Calculated properties

When substitutional nitrogen (N_O) near the interface in an amorphous HfO2-on-InGaZn4O7 stack, both layers amorphous (interface 2, depth 6.5 Å into a-InGaZn4O7, CN(Ga) = 1, CN(In) = 1, CN(Zn) = 2) is calculated with TASK (remark: one site in one model; a metastable level in HSE06; the glass itself may hold the carrier; the same calculation in HSE06 missed its lab check), the 0/-1 CTL referenced to the VBM of amorphous InGaZn4O7 is 0.69 eV.
When substitutional tungsten (W_Zn) near the interface in an amorphous Al2O3-on-InGaZn4O7 stack, both layers amorphous (0.0 Å from interface 1 on the amorphous Al2O3 side) is calculated with r²SCAN (remark: one site in one model; one charge is only metastable; the same calculation in HSE06 missed its lab check), the +3/+2 CTL referenced to the VBM of amorphous InGaZn4O7 is 2.10 eV and the +2/+1 CTL referenced to the VBM of amorphous InGaZn4O7 is 1.71 eV.